Calculated properties

monoclinic V4S3O3 (No. 5) was studied in r²SCAN, where its volume equals 14.4 Å³/atom.

cubic RuTiTe (No. 216) was studied in r²SCAN, where its volume equals 18.9 Å³/atom.

monoclinic ordered Zn0.5Hg0.5Se (No. 8) was studied in PBEsol, where its volume equals 25.4 Å³/atom.

trigonal LuBaO6Br (No. 149) (under 9 GPa pressure) was studied in SevenNet-l3i5 (machine-learned potential), where its volume equals 14.9 Å³/atom.